Simulation summary

At the HSE06 hybrid DFT level, KAsSe$_{2}$ (Ama2) shows a calculated smallest valence-to-conduction band separation at the same k-point of 2.60 eV.
According to Boltzmann equation in r2SCAN+rVV10, NbS$_{2}$Cl$_{2}$ (C2/c) (temperature: 300) has an average lattice thermal conductivity at room temperature from the Boltzmann transport equation with r2SCAN of 6.33 W/m·K, a minimum principal component of κ$_{ph}$(300 K) from the BTE at the r²SCAN level of 1.01 W/m·K, a κ$_{L}$,max/κ$_{L}$,min (r2SCAN+vdW, 300 K) of 10.2, a r2SCAN+vdW average phonon linewidth-to-frequency ratio at room temperature of 0.9 % and a fractional contribution of intermode tunnelling to κ$_{ph}$ at room temperature from the phonon Boltzmann equation in r2SCAN of 3 %.